DFT results

| crystal | symmetry | case | method | remark | result |
|---|---|---|---|---|---|
| SrMg<sub>6</sub>In<sub>6</sub> | C2/m | neutral V<sub>Mg</sub> defect (site 2 of 3), 26-atom cell | GGA-PBEsol | - | density of electronic states g(E) within roughly 0.4 eV on either side of the Fermi level 0.434 states/eV per atom |
| CaAg3In | I4mm | - | PET-OMAD-S (machine-learned potential) | - | lowest zone-centre optic mode frequency (negative when imaginary) 78.91 1/cm |
| Ti2RuNiSb2 | I-42d | (110) surface, 8.5 Å film | HSE | - | EA 3.82 eV |
| ThPtAl | P31m | neutral V<sub>Th</sub> defect, 54-atom cell | HSE | - | density of electronic states g(E) within roughly 0.4 eV on either side of the Fermi level 0.401 states/eV per atom |
| In<sub>3</sub>GaTe<sub>4</sub> | Cmmm | neutral V<sub>In</sub> defect (site 1 of 2), 32-atom cell, from the pure elements | MS1 | doubtful: it includes the strain energy of another functional's geometry | defect formation energy 0.38 eV |
| Zr<sub>2</sub>SeTe<sub>3</sub> | P-3m1 | - | DFT-LDA | - | density of electronic states g(E) within roughly 0.4 eV on either side of the Fermi level 0.300 states/eV per atom |
| BaFeP | P4/nmm | neutral V<sub>P</sub> defect, 24-atom cell | GGA-PBEsol | - | density of electronic states g(E) within roughly 0.4 eV on either side of the Fermi level 0.865 states/eV per atom; spin polarization P close to the Fermi level -17.07 %; total magnetic moment per cell 4.939 Bohr magnetons; largest local magnetic moment (spin contribution) 1.497 Bohr magnetons |
| Pd<sub>3</sub>AuSn<sub>2</sub>Sb<sub>6</sub> | R-3 | neutral Pd<sub>Sn</sub> defect, 24-atom cell | GGA-PBEsol | - | density of electronic states g(E) within roughly 0.4 eV on either side of the Fermi level 0.395 states/eV per atom |
| CdZn<sub>4</sub>Se<sub>4</sub>Te | C2 | - | HSE | - | theoretical E<sub>g</sub> 1.59 eV |
| Sr<sub>2</sub>PdIn<sub>2</sub>(010) | C2/m | 8.8 Å film | r2SCAN+SOC | doubtful: it includes the strain energy of another functional's geometry | surface energy σ 0.73 J m-2 |
| LiH2N | - | neutral H vacancy in a sheet, 48-atom cell | r²SCAN | - | EA 3.16 eV |
| Ag<sub>2</sub>In<sub>2</sub>SiS<sub>6</sub> | Cc | Sb<sub>Si</sub> defect, 1 in 4 | r²SCAN | doubtful | ΔE<sub>sub</sub> 3.26 eV |
| LiNiH3 | Pm-3m | - | DFT-LDA | - | density of electronic states g(E) within roughly 0.4 eV on either side of the Fermi level 0.151 states/eV per atom |
| gamma-GaSe | R3m | V substituting for Se (site 2 of 2), 1 in 14 | r2SCAN+rVV10 | - | cell length a 3.739 Å; unit cell dimension c 23.32 Å; mean dopant–neighbour distance over the 3 closest atoms 2.725 Å; change in cell volume per atom -4.043 % |
| CdZn5Se4S2 | P31m | - | GGA-PBEsol | - | theoretical density 5.115 g/cc; mean NN distance 2.392 Å; cell length a 6.873 Å; unit cell dimension c 6.501 Å; average distance between S and its 4 nearest neighbours 2.354 Å |
| Mg<sub>2</sub>Pt<sub>5</sub>Au | Pbam | neutral Au<sub>Pt</sub> defect (site 2 of 3), 32-atom cell, from the pure elements | r²SCAN | - | defect formation energy 0.21 eV |
| HfRh<sub>3</sub>Ge<sub>2</sub> | P6<sub>3</sub>/mmc | - | GGA-PBEsol | - | average volume per atom 14.9 Å³/atom |
| ZnPb<sub>2</sub>SnSe<sub>2</sub>S<sub>2</sub> | P2<sub>1</sub>/m | - | PET-OMat-S (machine-learned potential) | - | bulk modulus B<sub>0</sub> 21 GPa |
| MoIr<sub>2</sub>Co | Cmcm | - | r2SCAN+rVV10 | doubtful: a missing or small moment may come from starting with too little spin, or none | density of electronic states g(E) within roughly 0.4 eV on either side of the Fermi level 0.813 states/eV per atom |
| ZnAs2 | I4122 | neutral As-on-Zn antisite, 24-atom cell, Zn-rich | PET-MAD-S 1.6 (machine-learned potential) | - | defect formation energy 2.09 eV |
| Rb<sub>3</sub>CrH<sub>6</sub>(110) | Fm-3m | 6.2 Å film | GGA-PBEsol | - | largest local magnetic moment (spin contribution) 2.225 Bohr magnetons |
| ScPdCuSn | F-43m | Al<sub>Sn</sub> defect, 1 in 8 | MACE-MPA-0 (machine-learned potential) | - | ΔE<sub>sub</sub> -0.36 eV |
| BaIr2 | P4332 | (001) surface, 10.0 Å film | SevenNet-l3i5 (machine-learned potential) | - | surface energy σ 1.29 J m-2 |
| Y<sub>2</sub>Cu<sub>2</sub>O<sub>5</sub>(100) | C2/m | 5.7 Å film | DFT-LDA | - | work function 5.44 eV |
| delafossite PdCoO2 | R-3m | Ga substituting for Pd, 1 in 7 | PBEsol+DMFT | - | maximum dynamically screened moment of a d shell in the paramagnetic state 0.090 Bohr magnetons; maximum instantaneous local moment of a d shell 1.020 Bohr magnetons |
| GdCrO3 | Pnma | (001) surface, 10.5 Å film | PBEsol+DMFT | not the ground state | maximum dynamically screened moment of a d shell in the paramagnetic state 2.878 Bohr magnetons; maximum instantaneous local moment of a d shell 3.028 Bohr magnetons |
| Cs4IrO4 | C2/m | - | DFT-LDA | - | largest local magnetic moment (spin contribution) 1.519 Bohr magnetons |
| BaAlSiF | P4/nmm | - | SevenNet-l3i5 (machine-learned potential) | - | bulk modulus B<sub>0</sub> 49 GPa |
| TiCoAgAl | P4mm | neutral V<sub>Ag</sub> defect, 32-atom cell, from the pure elements | GGA-PBEsol | doubtful: the cells may be in different spin or electronic states, so their differences needn't come from the stated change | defect formation energy 1.11 eV |
| K2MoO2S2 | C2/c | neutral Mo interstitial, 28-atom cell, from the pure elements | r2SCAN+D3(BJ) | - | defect formation energy 3.35 eV |
| α-SrSiO<sub>3</sub> | - | Lu<sub>Sr</sub> defect (site 2 of 2), 1 in 6 | GGA-PBEsol | - | ΔE<sub>sub</sub> 2.06 eV |
| Mg<sub>3</sub>Zn<sub>4</sub>S<sub>7</sub> | Cm | neutral V<sub>S</sub> defect (site 7 of 7), 42-atom cell, from the pure elements | GGA-PBEsol | - | defect formation energy 3.85 eV |